Formula, Case, Method, Transition-state Ta–Cl bond length for the bond being broken [Å], "Imaginary frequency of the transition state (magnitude, rigid slab) [1/cm]", net charge on the adsorbate at the saddle point (Bader partitioning) [e], Zero-point vibrational energy correction to the forward reaction barrier [eV]
"TaCl* → Ta* + Cl* elementary step on the (110) facet of Al₃Ta (Al termination, 2.9 I/nm² precoverage)", 1.4 nm² cell, rev-vdW-DF2, 3.52, 74, -0.55, -0.01